Calculated properties

formula  space group  system  method  result
Sn2GeSi  #115  at 2 gigapascals  GFN1-xTB (tight binding)  mean atomic volume 27.2 A^3/atom
In4AlGaP2As4  #8  under biaxial strain of -1.5% in the (001) plane  PET-MAD-S 1.6+D3(BJ) (machine-learned potential)  lowest q = 0 optical phonon frequency ν_opt (minus sign if imaginary) 42.77 cm-1
potassium phosphide  #194  +3.6% (0001) biaxial strain, out-of-plane dimension fixed  HSE06 hybrid DFT  calculated smallest direct gap 0.708 eV
RbCdInBr6  P312  -  r2SCAN+D3(BJ)-ATM  conduction-band effective mass 0.58 m0
Y2AlInBr8  #2  constrained to the Y2AlInI8 lattice  GW (G0W0@r2SCAN)  calculated smallest direct gap 4.270 eV
NaSr2LaSe4  #10  -  PET-OMAD-S (machine-learned potential)  lowest q = 0 optical phonon frequency ν_opt (minus sign if imaginary) 50.29 cm-1
Sc7In  #225  -  AM05  ΔEf -0.10 eV atom⁻¹
PbB2ZrO6  #148  -  r2SCAN meta-GGA  static dielectric constant ε0 23.4
InGa2P3  #156  under biaxial strain of -0.8% in the (0001) plane  DFT (PBEsol)  calculated smallest direct gap 0.970 eV
Rb2KZrOF5  I4mm  -  DFT (PBEsol)  ΔEf -3.11 eV atom⁻¹
BaPdTe  #216  -  r2SCAN meta-GGA  conduction-band effective mass 0.13 m0
CsRbCaF4  #107  -  rSCAN  conduction-band effective mass 0.50 m0
InGaS2  #8  constrained to the InGaSe2 lattice  rev-vdW-DF2  calculated smallest direct gap 1.302 eV
Ta2ZnGa3  R-3m  -  DFT-LDA  density of states N(E) averaged over approximately EF ± 0.2 eV 0.236 states/eV per atom
Au2HgGeS2Se2  C2  -  PET-OMat-S+D3(BJ) (machine-learned potential)  bulk modulus K 23 GPa
Ge9Si  I-4  -  HSE03  mh* (harmonic average over directions) 0.084 m0